We ran DFT-HSE06 on Fr3Rb2AtO6 [#12] and found that its calculated minimum direct band gap is 2.38 eV, its calculated band gap in the presence of spin-orbit coupling is 2.40 eV and its calculated SOC-corrected minimum direct gap is 2.42 eV.

We ran DFT-HSE06 on KLi2Br3 [#71] and found that its calculated minimum direct band gap is 5.54 eV and its calculated band gap in the presence of spin-orbit coupling is 5.47 eV.